[HSE06 ΔSCF on r²SCAN geometries] Ga₂O₃ (amorphous), Ga atom (with a share of the trapped electrons; neighbours O at 1.91, 1.95 and 2.01 Å; nearest metal Ga at 2.45 Å; 1.63 Å from the defect) at an O vacancy holding one H (charge -1; as H on metal; the missing O was bonded to 3 Ga; nearest metals Ga at 1.1 Å, Ga at 1.6 Å, Ga at 2.5 Å, Ga at 3.1 Å and Ga at 3.4 Å) (remark: not checked against measurements; a learned potential made the glass; metals trap two of the electrons, and in HSE06 such forms are almost never as stable as charge +1; without the cell's charged background, about 0.2 eV higher per unit of positive charge): ΔEB(Ga 2p) with respect to the pristine-film Ga average = -0.07 eV